Simulation summary

| compound | case | theory | remark | transition-state destabilisation relative to the clean surface, both energies referenced to the gas (positive = less stable) [eV] |
|---|---|---|---|---|
| the reaction CH3OH* → CH3O* + H* on Mo(110) precovered with 1.1 PhMe per nm² | 1.75 nm² cell | RPBE//rev-vdW-DF2 | the clean surface's cell may differ in width | 0.11 |